Calculated properties

At the DFT (LDA) level, the (100) surface of Ge2Si (space group Cmc21) (11.8 Å film, hydrogen-capped) shows an ionization potential of 4.41 eV.
At the BEEF-vdW level, the orthorhombic SnAg4Au (110) surface (space group Amm2) (7.7 Å thick) (remark: doubtful: it includes the strain energy of another functional's geometry) shows a surface energy per unit area of 0.59 J/m2.
According to DFT-PBEsol, trigonal ZnCuAgY3Mg3 (space group P3) has an average DOS within approximately ±0.4 eV of the Fermi level of 0.852 states/eV per atom.
According to PBEsol+D3, N replacing S (NS) in rhombohedral LuLiS2 (space group R-3m) (1 out of 14) has a calculated largest eigenvalue gap in the neighborhood of the Fermi level of 2.083 eV and a calculated ε(lowest unoccupied) − ε(highest occupied) of 0.000 eV.
At the DFT-HSE06 level, S substituting for Ni (site 2 of 2) in La4Ni3O8 (space group I4/mmm) (1 in 6) (remark: doubtful: this method may have relaxed the cell to another structure than the given one) shows an average DOS within approximately ±0.4 eV of the Fermi level of 0.039 states/eV per atom, a spin polarization P close to the Fermi level of 72.27 %, a total magnetic moment per cell of 4 Bohr magnetons and a maximum spin magnetic moment on a single atom of 0.967 Bohr magnetons.
At the DFT (LDA) level, the rhombohedral CuAuBa2 (11-20) surface (space group R3m) (9.1 Å thick) shows a surface energy per unit area of 0.86 J/m2.
According to r²SCAN+SOC, orthorhombic Ga9Cu2Ca3 (space group Immm) has an average DOS within approximately ±0.4 eV of the Fermi level of 0.240 states/eV per atom.
At the r²SCAN+SOC level, a neutral vacant Zr site (VZr) (next to 4 N and 2 O) in monoclinic Zr5N5O2 (space group C2/m) (36 atoms per supercell) (remark: doubtful: the average over energy may be far from the value at the Fermi level itself, and can even change the other way) shows an average DOS within approximately ±0.4 eV of the Fermi level of 0.146 states/eV per atom.
According to DFT (LDA), the (010) surface of La3Ni2Si3 (space group Cmcm) (10.9 Å film) has an average DOS within approximately ±0.2 eV of the Fermi level of 0.663 states/eV per atom.
At the DFT (LDA) level, monoclinic InBiS3 (space group Cm) shows a volume per atom of 22.8 Å^3/atom.
According to DFT-r2SCAN, Cd replacing Mn (CdMn) in tetragonal FeMn2Ge (space group P4/mmm) (1 out of 16) (remark: doubtful: it relaxed to a cell whose proportions differ from the given one's by over 8%) has an average DOS within approximately ±0.4 eV of the Fermi level of 0.603 states/eV per atom, a spin polarization P close to the Fermi level of -16.74 %, a total magnetic moment per cell of 62.87 Bohr magnetons and a maximum spin magnetic moment on a single atom of 3.262 Bohr magnetons.
According to DFT-r2SCAN, neutral antisite Ge on the Al sublattice (GeAl) in cubic AlCo2Ge (space group Fm-3m) (32 atoms per supercell) has an average outward breathing displacement of the defect's nearest neighbours of -0.035 Å and a greatest distance moved by any host atom of 0.046 Å.
At the HISS level, a neutral Pt vacancy (site 2 of 3) in La2Pt4Ga3Al (space group P-4m2) (30-atom cell) shows an average DOS within approximately ±0.4 eV of the Fermi level of 0.491 states/eV per atom.
According to HISS, a film, in (001) orientation, of RhSb (thickness ~10 Å, Ge replacing the outermost Sb atoms) (remark: doubtful) has a work function φ of 4.43 eV.
At the DFT-r2SCAN level, O replacing P (OP) (site 3 of 6) in orthorhombic AlGa3P3As (space group Pmm2) (1 out of 12) shows a unit cell dimension a of 3.878 Å, a b-axis lattice constant of 3.870 Å, a c lattice constant of 21.71 Å, a mean distance between the dopant and its 4 nearest neighbours of 2.129 Å and a relative variation of the volume per atom of -2.538 %.
According to DFT-PBEsol, trigonal RuNb2 (space group P-3m1) has an average DOS within approximately ±0.4 eV of the Fermi level of 0.621 states/eV per atom.
At the PET-OMAD-S (machine-learned potential) level, Hg replacing Zn (HgZn) (site 2 of 3) in monoclinic Zn9Mg2Ca (space group C2/m) (1 out of 27) shows an energy of substitution of 0.14 eV.
According to DFT-r2SCAN, Ga replacing Nb (GaNb) in hexagonal Au2Nb (space group P6/mmm) (1 out of 9) has a unit cell dimension a of 4.671 Å, a c lattice constant of 2.745 Å, a mean distance between the dopant and its 14 nearest neighbours of 2.998 Å and a relative variation of the volume per atom of 0.456 %.
At the DFT-HSE06 level, the rhombohedral AlCu2Co2 (10-11) surface (space group R-3m) (8.8 Å thick) shows a magnetic moment of 0.67 μB/atom.
According to DFT-PBEsol, the trigonal ordered Sn0.5Ge0.25Si0.25 (10-10) surface (space group P-3m1) (H-terminated 7.3 Å slab) has a calculated bandgap energy of 0.00 eV.
At the DFT-PBEsol level, K replacing Ba (KBa) in cubic FeBaO3 (space group Pm-3m) (1 out of 8) (remark: doubtful) shows a spin polarization P close to the Fermi level of -16.65 %.
According to AM05, Pd3PtSi8 (space group C2/m) (remark: doubtful: it includes the strain energy of another functional's geometry) has a ΔE_mix vs. Pnnm PtSi2 and Pnnm PdSi2 of 0.099 meV atom⁻¹.
According to DFT-HSE06, the (110) surface of Nb5Se4 (space group I4/m) (20.9 Å film) has a work function φ of 3.76 eV.
At the DFT-PBEsol level, cubic cobaltosic oxide shows a maximum spin magnetic moment on a single atom of 2.088 Bohr magnetons. Measurements on Co3O4 (Fd-3m) find an ordered moment of 3.26 μB (spinel, for Co, 4.2 K, Co2+ on tetrahedral A sites).
At the DFT-PBEsol level, a film, in (010) orientation, of ordered Mg0.5Hg0.5S (≈9-Å-thick layer with the outermost Hg substituted by Zn, indices in the ordered crystal's lattice basis) shows a calculated bandgap energy of 1.88 eV.
According to DFT-r2SCAN, the tetragonal AlCuFe (100) surface (space group P4/nmm) (7.3 Å thick) has an average DOS within approximately ±0.2 eV of the Fermi level of 0.418 states/eV per atom, a spin polarization P close to the Fermi level of -23.75 % and a maximum spin magnetic moment on a single atom of 3.018 Bohr magnetons.
According to DFT-HSE06, Mg replacing Au (MgAu) in orthorhombic sodium aurate (space group Cmcm) (1 out of 8) (remark: doubtful: it includes the strain energy of another functional's geometry) has an energy of substitution of -3.24 eV.
At the SevenNet-l3i5 (machine-learned potential) level, a neutral vacant Ni site (VNi) in cubic GaNiFe2 (space group F-43m) (32-atom host supercell, chemical potentials taken from the elemental phases) shows a formation enthalpy of 0.56 eV.
According to rVV10, a neutral vacant Hf site (VHf) (site 1 of 2) in trigonal TiZrHf2S8 (space group P3m1) (36-atom host supercell, chemical potentials taken from the elemental phases) has a formation enthalpy of 7.16 eV.
According to DFT-HSE06, the tetragonal PtCoFe (100) surface (space group I4mm) (4.0 Å thick) (remark: doubtful) has a work function φ of 4.34 eV.
At the PET-OMat-S (machine-learned potential) level, Au replacing Li (AuLi) (4-fold site) in anticotunnite dilithium oxide (1 out of 32) shows an energy of substitution of 3.83 eV.
According to DFT-PBEsol, RbY2TlS4 (space group P-6m2) has a volume per atom of 25.7 Å^3/atom.